## silver bismuth disulfide (AgBiS2) (R3m)
optPBE-vdW results
formation energy: -0.24 eV per atom
experimental value: AgBiS2 (phase not stated): formation enthalpy -118.6 kJ/mol (298 K, EMF)